Computed values

Within r²SCAN, AlIn2As3 (space group I-4m2, no. 119) (-1.2% (110) biaxial strain) is found to have a V/N of 26.1 Å³/atom.
RuNbO4 (space group Cmmm, no. 65) (-0.5% (010) biaxial strain) was studied in r²SCAN, where its distance from O to its farthest first-shell neighbor equals 2.033 Å and its lattice strain perpendicular to the (010) planes equals 0.235 %.